TaNbW₂Se₈ [P6̄m2, No. 187], -1.5% uniaxial strain along [11-20] by r2SCAN+D3(BJ) => density of states N(E) averaged over approximately EF ± 0.4 eV 0.353 states/eV per atom, strain energy Es 2.682 meV/atom, tension-positive uniaxial stress -2.632 GPa
Pb2SSe [R-3m], +3% biaxial strain in the (11-20) plane by DFT-PBEsol (remark: without LO-TO splitting) => top zone-centre optical mode 186 1/cm
InAlO₃ [R32, No. 155], on the lattice of InGaO3 by DFT-PBE => avg. NN distance rNN 2.037 Å, Al-site bond length averaged over the 6 nearest neighbours 2.016 Å
MgZn₂PAs [P3m1, No. 156] by DFT (LDA) => V/N 17.3 Å³ per atom
VRuSi [P-62m] by DFT-PBE => unit cell dimension a 6.335 Å, cell parameter along the c axis 3.543 Å, calculated density 7.287 g/cm^3, avg. NN distance rNN 2.464 Å
GeSi₂N₄ [Pm, No. 6], -1.5% uniaxial strain along [010] by PBE+D3 => calculated smallest valence-to-conduction band gap at the same k-point 4.007 eV
Y₂ZnO₄ [R3m, No. 160], -1.5% biaxial strain in the (11-20) plane by DFT-PBE => effective mass of electrons 0.39 m_e
Ba₂SrTi₃O₉ [Amm2, No. 38] by vdW-DF-cx (remark: doubtful) => harmonic average of the effective mass of holes over crystal directions 1.368 m_e